Simulation summary

rSCAN run on CaAuF5 (P-1), -1% biaxial strain in the (001) plane finished: theoretical min. direct gap = 2.996 eV
MEAM (force field) run on MoPd4 (I4/m) finished: minimum optical phonon frequency ω_min at the Γ point (imaginary modes negative) = 122.7 cm-1